DFT results

Sr2HfZrO6 [Amm2] was studied in MACE-MPA-0 (machine-learned potential), where its lowest optical phonon frequency at Γ (imaginary shown as negative) equals 18.74 1/cm.
GaAl3Sb4 [Amm2] was studied in DFT-PBEsol, where its ΔH$_{f}$ equals -0.11 eV atom⁻¹.
monoclinic Co$_{2}$Ni$_{5}$Al$_{7}$ [P2/m] (+2.4% equibiaxial strain in (010)) was studied in DFT (LDA), where its maximum first-shell bond length around aluminum equals 2.958 Å and its out-of-plane strain normal to (010) equals -2.390 %.
1T-TiSe$_{2}$ (-1.6% equibiaxial strain in (0001)) was studied in DFT (LDA) (remark: without LO-TO splitting), where its highest optical phonon frequency at Γ equals 324 1/cm.
Within DFT-r2SCAN, tetragonal HfNbCr$_{2}$Mo$_{4}$ [P4/mmm] (under uniaxial strain of +2% in the [001] direction) is found to have a strain averaged over the two transverse directions of -0.543 %.
tetragonal LaTiO$_{2}$S [P4/mmm] was studied in DFT-PBE, where its electronic DOS in a window of about ±0.2 eV centered on the Fermi energy equals 0.394 states/eV per atom.
Within MACE-MPA-0 (machine-learned potential), cubic NaBaCePO$_{6}$ [F-43m] is found to have an atomic volume of 13.0 Å³ per atom.
Within DFT-r2SCAN, tetragonal ordered Ca$_{0.5}$Sr$_{0.5}$ZrO$_{3}$ [P4/mmm] is found to have a ΔH$_{f}$ of -3.47 eV atom⁻¹.
NiAs-type MnSe [P63/mmc] was studied in DFT-PBE, where its unit-cell edge length a equals 3.786 Å, its lattice parameter c equals 6.169 Å, its theoretical density equals 5.809 g/cc and its average nearest-neighbour interatomic distance equals 2.675 Å. In experiments on it, a = 3.87, c = 6.3 Å (NiAs type, powder, 4.2 K, neutron diffraction). In experiments on MnSe (Fm-3m), the density is 5.55 g/cm³ (288 K).
Within DFT (LDA), monoclinic TiPtSe$_{4}$ [P2/m] (remark: doubtful) is found to have an electronic DOS in a window of about ±0.2 eV centered on the Fermi energy of 0.299 states/eV per atom.
trigonal Al$_{3}$P$_{2}$Sb [P3m1] was studied in DFT-PBE, where its theoretical density equals 3.089 g/cc, its average nearest-neighbour interatomic distance equals 2.430 Å, its unit-cell edge length a equals 4.056 Å, its lattice parameter c equals 9.989 Å and its avg. NN distance at the Al site (4 neighbors) equals 2.492 Å.
zincblende MgTe was studied in r2SCAN+D3(BJ) (remark: without LO-TO splitting), where its highest optical phonon frequency at Γ equals 245 1/cm. In experiments on MgTe (phase not stated), the zone-centre TO phonon is 235 cm⁻¹ (300 K, Raman spectroscopy).
tetragonal SrZrO$_{2}$Se [P4/mmm] was studied in DFT-PBEsol (remark: without LO-TO splitting), where its highest optical phonon frequency at Γ equals 402 1/cm.
SrC$_{2}$-II [C2/c] was studied in HSEsol, where its computed E$_{gap}$ equals 3.50 eV.
monoclinic Cs$_{3}$AlO$_{3}$ [P2$_{1}$/c] (+3% shear deformation between [100] and [010]) was studied in DFT-PBEsol, where its average nearest-neighbour interatomic distance equals 2.242 Å, its distance from aluminum to the closest atom in its first coordination shell equals 1.758 Å and its maximum first-shell bond length around aluminum equals 1.844 Å.
Within DFT-r2SCAN, Mg2CoSi2O7 [P-421m] is found to have a magnetic moment per atom of 0.00 μ_B/atom.
Within PBE+D3(BJ), hexagonal AlBNAs [P-6m2] is found to have an atomic volume of 16.3 Å³ per atom.
A nanosheet of GeS (ε$_{biax}$ = +1% in plane) was studied in DFT-PBE, where its VBM depth below vacuum equals 5.13 eV.
Within DFT (LDA), monoclinic ordered In$_{0.25}$Al$_{0.75}$P [Pm] (under 0.5 GPa pressure) is found to have a computed E$_{gap}$ of 1.46 eV.
cubic ordered NaBr$_{0.25}$Cl$_{0.75}$ [Pm-3m] (+3% equibiaxial strain in (001)) was studied in PET-MAD-S 1.6 (machine-learned potential), where its atomic volume equals 24.2 Å³ per atom.
Within DFT-PBEsol, orthorhombic Ti$_{2}$TaVS$_{8}$ [Cmm2] (+1% equibiaxial strain in (100)) is found to have an electronic DOS in a window of about ±0.4 eV centered on the Fermi energy of 0.474 states/eV per atom, a spin polarization ratio near the Fermi energy of 32.99 %, a largest single-site spin moment (m$_{max}$) of 0.965 μ_B, a total energy per atom referenced to zero strain of 2.341 meV/atom and a ⟨σ$_{∥}$⟩ (tension positive) of 2.120 GPa.
Within PBE+U, triclinic Cd$_{2}$Cr$_{3}$O$_{8}$ [P-1] is found to have an atomic volume of 12.0 Å³ per atom.
ZrNCl [R-3m] (-4.5% biaxial strain in the (0001) plane, other dimensions held) was studied in DFT-r2SCAN, where its conduction-band effective mass equals 0.70 m0.
Within GLLB-SC, tetragonal ordered ZnS$_{0.5}$Se$_{0.5}$ [P-4m2] (+0.75% equibiaxial strain in (110)) is found to have a computed direct gap E$_{g}$,dir of 2.546 eV.
Within DFT-PBEsol, hexagonal CaCuP [P6$_{3}$/mmc] (+1.5% equibiaxial strain in (0001)) is found to have an atomic volume of 18.2 Å³ per atom.
Within DFT-r2SCAN, tetragonal Fe$_{5}$Co$_{2}$PdNi$_{2}$ [P4/mmm] (under 6 GPa pressure) is found to have a magnetic moment per atom of 2.05 μ_B/atom.
trigonal ordered AlIn$_{0.5}$Ga$_{0.5}$O$_{3}$ [P-3m1] (-0.8% equibiaxial strain in (0001)) was studied in MACE-MPA-0 (machine-learned potential), where its total energy per atom referenced to zero strain equals 1.515 meV/atom and its ⟨σ$_{∥}$⟩ (tension positive) equals -2.953 GPa.
Within DFT-r2SCAN, CuInC2O6 [R-3] (at 3 GPa) is found to have a computed E$_{gap}$ of 0.69 eV.
InGa2Sb3 [R3] was studied in r2SCANh, where its computed direct gap E$_{g}$,dir equals 0.442 eV.
BaVGe3O9 [P-6c2] was studied in PBE+U, where its atomic volume equals 15.0 Å³ per atom.
Fe2Co5Cu3 [P3m1] was studied in SevenNet-0 (machine-learned potential), where its G$_{VRH}$ equals 40.58 GPa, its Hill-averaged Young's modulus equals 109.0 GPa, its elastic stiffness coefficient c$_{11}$ equals 178.7 GPa, its elastic stiffness coefficient c$_{12}$ equals 99.52 GPa, its elastic stiffness coefficient c$_{13}$ equals 65.77 GPa and its elastic stiffness coefficient c$_{33}$ equals 225.2 GPa.
Within SevenNet-0 (machine-learned potential), cubic PdSi [P2$_{1}$3] (remark: without LO-TO splitting) is found to have a highest optical phonon frequency at Γ of 237 1/cm.